Computed values

We ran AM05 on InCu3CaS4 (Ama2) and found that its electron effective mass m* is 0.20 m_e.
We ran PBEsol+D3 on C4H16B5NO11 (P1) ((001) biaxial strain, ε = -0.75%) and found that its electron effective mass m* is 0.72 m_e.
When Ti3Sr2BaO9 (P-3m1) (ε_biax = +2.4% in the (0001) plane, all other strains zero) is calculated with mBJ, the electron effective mass m* is 0.86 m_e.
We ran DFT-PBEsol on CdPbS2 (P3m1) (pressure: 2 GPa) and found that its electron effective mass m* is 0.38 m_e.
When ZrTlAg3S4 (P-43m) ((001) biaxial strain, ε = +0.5%) is calculated with DFT-PBEsol (remark: doubtful), the electron effective mass m* is 0.60 m_e.
We ran DFT-r2SCAN on CdPb4S2Te3 (Cm) (pressure: 2 GPa) and found that its electron effective mass m* is 0.24 m_e.
When CB4Cl6O (R3m) (at 0.5 GPa) is calculated with rev-vdW-DF2, the electron effective mass m* is 3.03 m_e.
When lithium trisilicate (Pbcm) (uniaxially strained by +1.6% along [100], zero transverse strain) is calculated with r²SCAN+rVV10, the electron effective mass m* is 0.55 m_e.
When Al5B2P2As5 (R3m) is calculated with SCAN, the electron effective mass m* is 0.27 m_e.
When Sr2Sc2O5 (P4/mmm) (-1% uniaxial strain along [100]) is calculated with DFT-r2SCAN, the electron effective mass m* is 0.75 m_e.
When GeTeF6 (R-3) (pressure: 15 GPa) is calculated with DFT-PBEsol (remark: doubtful), the electron effective mass m* is 0.75 m_e.
When Li2BeSnSe4 (I-4) is calculated with DFT (LDA), the electron effective mass m* is 0.27 m_e.